Simulation summary

With ωB97X-D3(BJ), we obtain for gaseous VCl3(NMe2) (name: trichloro(dimethylamido)vanadium) a largest Cl-V-N angle of 110 degrees.
With ωB97X-D3(BJ), we obtain for gaseous VCl3(NHMe)⁺ (singlet, cation of: trichloro(methylamido)vanadium) (remark: the ion is at best metastable) a largest Cl-V-N angle of 109 degrees.